Calculated properties

1. reaction cyclo[C(C(C)(CH2))CHCHC(CO)CHCH]* → cyclo[C(C(C)(CH2))CHCHCCHCH]* + CO* on Ru(10-11): rev-vdW-DF2 (remark: not checked against measurements) reaction energy relative to isolated adsorbed species, without coadsorbate interactions 0.09 eV
2. the reaction BH2Cl* → BHCl* + H* on Cu(111): r2SCAN+rVV10//rev-vdW-DF2 (remark: not checked against measurements) reaction energy relative to isolated adsorbed species, without coadsorbate interactions 0.30 eV
3. bare TiN(100), reaction BuNH2 → C4H10N* + H* (by C-H scission, on the surface's metal atoms; BuNH2 = butylamine), 1.16 nm² cell: RPBE//r2SCAN+rVV10 (remark: not checked against measurements) ΔE_rxn (separated reactants → adsorbed products) 1.04 eV
4. reaction O2* → 2 O* on Ir(111) precovered with 1.2 (MeCp) per nm², 1.61 nm² cell: rev-vdW-DF2 (remark: not checked against measurements) reaction energy relative to isolated adsorbed species, without coadsorbate interactions -2.25 eV